DFT results

h-BN in #194, N–H defect pair (N_B–Hᵢ), at the measured lattice, charge +1, atom: B with 3 N at 1.43 to 1.47 Å, 2.5 Å from the defect by r²SCAN → ground-state partial charge on boron from Bader analysis 2.22 e, defect-induced change in the Bader charge on boron 0.00 e
wurtzite BeO, B–H defect pair (B_Be–Hᵢ), charge 0, atom: B with 1 H at 1.14 Å and 3 O at 1.51 to 1.52 Å, part of the defect by r²SCAN → ground-state partial charge on boron from Bader analysis 2.25 e